Computed values

When CaWO4 (I41/a) is measured, the bulk modulus is 76.5 GPa (scheelite, single crystal, 298 K, adiabatic). With DFT-r2SCAN, we obtain for CaWO4 [I41/a] a bulk elastic modulus of 84 GPa. With r2SCAN+rVV10, we obtain for Sr3AlHO4 [I4/mcm] a bulk elastic modulus of 96 GPa.